Calculated properties

Formula	Symmetry	Theory	Result
scheelite ErVO4	-	r²SCAN	mean net atomic charge of Er from Bader analysis 2.29 e; mean net atomic charge of V from Bader analysis 2.31 e; mean net atomic charge of O from Bader analysis -1.15 e
KBa2Cr2F11	I4/mmm	r²SCAN+U	mean net atomic charge of K from Bader analysis 0.94 e; mean net atomic charge of Ba from Bader analysis 1.74 e; mean net atomic charge of Cr from Bader analysis 2.04 e; mean net atomic charge of F from Bader analysis -0.77 e
Ti2Rh5Ir	Amm2	r²SCAN	mean net atomic charge of Ti from Bader analysis 1.57 e; mean net atomic charge of Rh from Bader analysis -0.47 e; mean net atomic charge of Ir from Bader analysis -0.77 e
CsKAgI3	P21/m	r²SCAN+rVV10	mean net atomic charge of Cs from Bader analysis 0.82 e; mean net atomic charge of K from Bader analysis 0.82 e; mean net atomic charge of Ag from Bader analysis 0.31 e; mean net atomic charge of I from Bader analysis -0.65 e
C19H7BF10O	P-1	r²SCAN+rVV10	mean net atomic charge of C from Bader analysis 0.29 e; mean net atomic charge of H from Bader analysis 0.06 e; mean net atomic charge of B from Bader analysis 2.20 e; mean net atomic charge of O from Bader analysis -1.37 e; mean net atomic charge of F from Bader analysis -0.67 e
Ca2Zn4Ga3Al	P-4m2	r²SCAN	mean net atomic charge of Ca from Bader analysis 1.39 e; mean net atomic charge of Zn from Bader analysis -0.51 e; mean net atomic charge of Ga from Bader analysis -0.53 e; mean net atomic charge of Al from Bader analysis 0.84 e
KLaTeSe	R3m	r²SCAN+rVV10	mean net atomic charge of K from Bader analysis 0.80 e; mean net atomic charge of La from Bader analysis 1.81 e; mean net atomic charge of Te from Bader analysis -1.26 e; mean net atomic charge of Se from Bader analysis -1.34 e
HgZnTe2	P-4m2	r²SCAN+rVV10	mean net atomic charge of Hg from Bader analysis 0.16 e; mean net atomic charge of Zn from Bader analysis 0.60 e; mean net atomic charge of Te from Bader analysis -0.38 e